DFT results

compound & theory & remark & log10 of the backward rate constant in site⁻¹ s⁻¹ at 300 °C and unit coverages \\
\hline
the reaction Ru(C6H6)* → Ru(cyclo[CCHCHCHCHCH])* + H* on Ru(10-15) & harmonic transition-state theory on RPBE//rev-vdW-DF2 & an adsorbate's ring lies on the surface, and has nearly left its metal; the barrier may be too low, as DFT didn't follow the whole path & 4.9 \\